First-principles data

PBE0-D3(BJ)//ωB97X-D3(BJ) run on gas-phase dissociative electron attachment e⁻ + CH3C≡CH → CH2C≡CH⁻ + H, parent molecule: propyne (remark: not checked against measurements) finished: thermodynamic threshold energy at 0 K = 2.83 eV
B2GP-PLYP-D3(BJ)//ωB97X-D3(BJ) run on electron-attachment-induced dissociation of gaseous PtS into Pt⁻ and a neutral sulfur atom (remark: not checked against measurements; includes a large, rough spin-orbit shift) finished: thermodynamic threshold energy at 0 K = 2.15 eV
PBE0-D3(BJ)//ωB97X-D3(BJ) run on dissociative electron ionisation of an isolated IrI(CO)₃ molecule into Ir(CO)₃⁺, atomic iodine and 2 outgoing electrons (remark: not checked against measurements) finished: thermodynamic threshold energy at 0 K = 10.76 eV
r2SCAN-D4//ωB97X-D3(BJ) run on electron-impact fragmentation of MnOBr₂ gas into a rearranged MnOBr⁺ cation and the atomic anion Br⁻ (remark: not checked against measurements) finished: thermodynamic threshold energy at 0 K = 9.39 eV